formula & symmetry & system & functional & remark & result \\
\hline
NbSi$_{2}$ & No. 180 & - & r2SCAN & - & mean net atomic charge of Nb from Bader (QTAIM) analysis 0.88 e; mean net atomic charge of Si from Bader (QTAIM) analysis -0.44 e \\
Hf$_{0.5}$Zr$_{0.5}$O$_{2}$ in the tetragonal P42/nmc phase with 6.25% magnesium and 12.5% niobium substitution on the cation sublattice & - & zero stress, one Hf$_{13}$Zr$_{13}$Nb$_{4}$Mg$_{2}$O$_{64}$ special quasirandom structure (SQS) & r2SCAN+rVV10 & the tetragonal cell is distorted, and is tetragonal only on average & mean Nb charge state from Bader partitioning, positive for electron loss 2.87 e; mean Hf charge state from Bader partitioning, positive for electron loss 2.74 e; mean Zr charge state from Bader partitioning, positive for electron loss 2.69 e; mean Mg charge state from Bader partitioning, positive for electron loss 1.77 e; mean O charge state from Bader partitioning, positive for electron loss -1.34 e \\